Zr2N2O(010) surface [C2/m], 6.4 Å thick film by HSE06 → calculated band gap 2.28 eV
ZnPt2Sc(10-10) surface [P63/mmc], 11.1 Å thick film by r2SCAN → surface energy 1.98 J/m2